Calculated properties

compound & system & functional & remark & infrared intensity (per cell, field normal to the surface) [km/mol] \\
\hline
hydroxylated (101) face of α-cristobalite SiO$_{2}$ with 4.9 OH nm⁻² present as single silanols & band of the antisymmetric Hf-O stretch of O bonded to C and Hf (one mode per cell) at the reacting site after the step O-H* + Hf(OEt)4 → O-Hf(OEt)3* + EtOH, 1.6 nm² cell & r2SCAN+rVV10 & not checked against measurements; the product may have lower forms & 3.0 \\